gaseous Ir(Me-amd)(C2H4)2, name: (N,N'-dimethylacetamidinato)bis(ethylene)iridium / G0W0@ωB97X-D3(BJ)//ωB97X-D3(BJ) (remark: not checked against measurements) / electron binding energy of occupied level 13, numbered downward from the highest with degenerate levels taken together: 14.3 eV / electron binding energy of occupied level 14, numbered downward from the highest with degenerate levels taken together: 14.6 eV / electron binding energy of occupied level 15, numbered downward from the highest with degenerate levels taken together: 14.8 eV / electron binding energy of occupied level 16, numbered downward from the highest with degenerate levels taken together: 15.8 eV / electron binding energy of occupied level 17, numbered downward from the highest with degenerate levels taken together: 16.4 eV / electron binding energy of occupied level 18, numbered downward from the highest with degenerate levels taken together: 17.4 eV
gaseous Ni(CO)2(OH2), name: aquadicarbonylnickel / G0W0@ωB97X-D3(BJ)//ωB97X-D3(BJ) (remark: not checked against measurements) / electron binding energy of occupied level 13, numbered downward from the highest with degenerate levels taken together: 34.0 eV
gaseous Mo(NtBu)2(NMe2), name: bis(tert-butylimido)(dimethylamido)molybdenum / G0W0@ωB97X-D3(BJ)//ωB97X-D3(BJ) (remark: not checked against measurements) / electron binding energy of occupied level 13, numbered downward from the highest with degenerate levels taken together: 13.7 eV / electron binding energy of occupied level 14, numbered downward from the highest with degenerate levels taken together: 15.0 eV / electron binding energy of occupied level 15, numbered downward from the highest with degenerate levels taken together: 15.3 eV / electron binding energy of occupied level 16, numbered downward from the highest with degenerate levels taken together: 15.4 eV / electron binding energy of occupied level 17, numbered downward from the highest with degenerate levels taken together: 15.8 eV / electron binding energy of occupied level 18, numbered downward from the highest with degenerate levels taken together: 17.4 eV
gaseous IrF3(NH2), name: amidotrifluoroiridium / G0W0@ωB97X-D3(BJ)//ωB97X-D3(BJ) (remark: not checked against measurements) / electron binding energy of occupied level 13, numbered downward from the highest with degenerate levels taken together: 15.6 eV / electron binding energy of occupied level 14, numbered downward from the highest with degenerate levels taken together: 15.6 eV / electron binding energy of occupied level 15, numbered downward from the highest with degenerate levels taken together: 15.7 eV / electron binding energy of occupied level 16, numbered downward from the highest with degenerate levels taken together: 15.9 eV / electron binding energy of occupied level 17, numbered downward from the highest with degenerate levels taken together: 16.9 eV / electron binding energy of occupied level 18, numbered downward from the highest with degenerate levels taken together: 16.9 eV
gaseous S(NHMe)(NEtMe), name: (ethylmethylamido)(methylamido)sulfur / G0W0@ωB97X-D3(BJ)//ωB97X-D3(BJ) / electron binding energy of occupied level 13, numbered downward from the highest with degenerate levels taken together: 19.1 eV
gaseous Fe(OH)(Me-amd), name: (N,N'-dimethylacetamidinato)(hydroxo)iron / G0W0@ωB97X-D3(BJ)//ωB97X-D3(BJ) (remark: not checked against measurements) / electron binding energy of occupied level 13, numbered downward from the highest with degenerate levels taken together: 11.7 eV / electron binding energy of occupied level 14, numbered downward from the highest with degenerate levels taken together: 11.8 eV / electron binding energy of occupied level 15, numbered downward from the highest with degenerate levels taken together: 12.0 eV / electron binding energy of occupied level 16, numbered downward from the highest with degenerate levels taken together: 12.9 eV / electron binding energy of occupied level 17, numbered downward from the highest with degenerate levels taken together: 13.2 eV / electron binding energy of occupied level 18, numbered downward from the highest with degenerate levels taken together: 13.7 eV
gaseous CuCp(PMe3), name: (cyclopentadienyl)(trimethylphosphine)copper / G0W0@ωB97X-D3(BJ)//ωB97X-D3(BJ) (remark: not checked against measurements) / electron binding energy of occupied level 13, numbered downward from the highest with degenerate levels taken together: 16.6 eV / electron binding energy of occupied level 14, numbered downward from the highest with degenerate levels taken together: 17.0 eV / electron binding energy of occupied level 15, numbered downward from the highest with degenerate levels taken together: 18.3 eV / electron binding energy of occupied level 16, numbered downward from the highest with degenerate levels taken together: 21.4 eV / electron binding energy of occupied level 17, numbered downward from the highest with degenerate levels taken together: 22.9 eV / electron binding energy of occupied level 18, numbered downward from the highest with degenerate levels taken together: 24.8 eV
gaseous Ir(Me-amd)2, name: bis(N,N'-dimethylacetamidinato)iridium / G0W0@ωB97X-D3(BJ)//ωB97X-D3(BJ) (remark: not checked against measurements) / electron binding energy of occupied level 13, numbered downward from the highest with degenerate levels taken together: 10.2 eV / electron binding energy of occupied level 14, numbered downward from the highest with degenerate levels taken together: 11.3 eV / electron binding energy of occupied level 15, numbered downward from the highest with degenerate levels taken together: 11.4 eV / electron binding energy of occupied level 16, numbered downward from the highest with degenerate levels taken together: 11.7 eV / electron binding energy of occupied level 17, numbered downward from the highest with degenerate levels taken together: 12.4 eV / electron binding energy of occupied level 18, numbered downward from the highest with degenerate levels taken together: 13.4 eV
gaseous AlMe(SiMe3), name: methyl(trimethylsilyl)aluminium / G0W0@ωB97X-D3(BJ)//ωB97X-D3(BJ) (remark: not checked against measurements) / electron binding energy of occupied level 13, numbered downward from the highest with degenerate levels taken together: 22.8 eV
gaseous FeCl2, name: iron dichloride / G0W0@ωB97X-D3(BJ)//ωB97X-D3(BJ) (remark: not checked against measurements) / electron binding energy of occupied level 13, numbered downward from the highest with degenerate levels taken together: 24.6 eV / electron binding energy of occupied level 14, numbered downward from the highest with degenerate levels taken together: 24.9 eV
gaseous Au(PMe3), name: (trimethylphosphine)gold / G0W0@ωB97X-D3(BJ)//ωB97X-D3(BJ) (remark: not checked against measurements) / electron binding energy of occupied level 13, numbered downward from the highest with degenerate levels taken together: 18.5 eV / electron binding energy of occupied level 14, numbered downward from the highest with degenerate levels taken together: 23.1 eV / electron binding energy of occupied level 15, numbered downward from the highest with degenerate levels taken together: 25.0 eV
gaseous Ge(iPr)Cl3, name: trichloro(isopropyl)germane / G0W0@ωB97X-D3(BJ)//ωB97X-D3(BJ) / electron binding energy of occupied level 13, numbered downward from the highest with degenerate levels taken together: 17.8 eV
gaseous PCl2(OSiMe3), name: dichloro(trimethylsiloxy)phosphine / G0W0@ωB97X-D3(BJ)//ωB97X-D3(BJ) / electron binding energy of occupied level 13, numbered downward from the highest with degenerate levels taken together: 17.0 eV
gaseous Ta(NEt2), name: (diethylamido)tantalum / G0W0@ωB97X-D3(BJ)//ωB97X-D3(BJ) (remark: not checked against measurements) / electron binding energy of occupied level 13, numbered downward from the highest with degenerate levels taken together: 16.5 eV / electron binding energy of occupied level 14, numbered downward from the highest with degenerate levels taken together: 18.9 eV / electron binding energy of occupied level 15, numbered downward from the highest with degenerate levels taken together: 21.0 eV / electron binding energy of occupied level 16, numbered downward from the highest with degenerate levels taken together: 23.0 eV / electron binding energy of occupied level 17, numbered downward from the highest with degenerate levels taken together: 24.4 eV / electron binding energy of occupied level 18, numbered downward from the highest with degenerate levels taken together: 27.5 eV
gaseous HfCl2(NMe2), name: dichloro(dimethylamido)hafnium / G0W0@ωB97X-D3(BJ)//ωB97X-D3(BJ) (remark: not checked against measurements) / electron binding energy of occupied level 13, numbered downward from the highest with degenerate levels taken together: 16.4 eV / electron binding energy of occupied level 14, numbered downward from the highest with degenerate levels taken together: 20.5 eV / electron binding energy of occupied level 15, numbered downward from the highest with degenerate levels taken together: 23.5 eV / electron binding energy of occupied level 16, numbered downward from the highest with degenerate levels taken together: 24.3 eV / electron binding energy of occupied level 17, numbered downward from the highest with degenerate levels taken together: 27.8 eV
gaseous IrF3(OH), name: trifluoro(hydroxo)iridium / G0W0@ωB97X-D3(BJ)//ωB97X-D3(BJ) (remark: not checked against measurements) / electron binding energy of occupied level 13, numbered downward from the highest with degenerate levels taken together: 16.0 eV / electron binding energy of occupied level 14, numbered downward from the highest with degenerate levels taken together: 16.1 eV / electron binding energy of occupied level 15, numbered downward from the highest with degenerate levels taken together: 16.7 eV / electron binding energy of occupied level 16, numbered downward from the highest with degenerate levels taken together: 16.8 eV / electron binding energy of occupied level 17, numbered downward from the highest with degenerate levels taken together: 17.4 eV / electron binding energy of occupied level 18, numbered downward from the highest with degenerate levels taken together: 18.3 eV